First-principles data

We ran r2SCAN on Fe$_\text{Si}$ (q = 0) in L21 ZrFe$_2$Si (32-atom cell) and found that its mean outward shift of the defect site's first shell of neighbours is 0.019 Å and its largest shift of a host atom is 0.019 Å. We ran PBEsol on V$_\text{As}$ (q = 0) (site 2 of 4) in B$_5$SbAs$_4$ (R3m, #160) (30-atom cell) and found that its mean outward shift of the defect site's first shell of neighbours is 0.147 Å and its largest shift of a host atom is 0.184 Å.